Computed values

HSE06 with 10% exact exchange predicts that cubic AgIrO$_{3}$ (No. 216) (share: 10) has an E$_{g}$ (HSE06, α = 10%) of 0.00 eV.